{"formula": "ordered Hf₀.₅Zr₂.₅N₄", "sg": "#166", "xc": "GGA-PBE", "remark": "doubtful: it includes the strain energy of another functional's geometry", "energy of mixing from Hf3N4 and Zr3N4 in the Fd-3m structure [meV/atom]": -3.221}
{"formula": "Hf₂ZrN₄", "sg": "#227", "xc": "PET-MAD-S 1.6 (machine-learned potential)", "energy of mixing from Hf3N4 and Zr3N4 in the Fd-3m structure [meV/atom]": -12.61, "Poisson's ratio (Hill average)": 0.306, "longitudinal speed of sound in a polycrystal [km/s]": 6.285, "transverse speed of sound in a polycrystal [km/s]": 3.324, "elastic Debye temperature [K]": 467.9}
{"formula": "HfZr₂N₄", "sg": "#74", "xc": "r²SCAN", "remark": "doubtful: it includes the strain energy of another functional's geometry", "energy of mixing from Hf3N4 and Zr3N4 in the Fd-3m structure [meV/atom]": -6.874}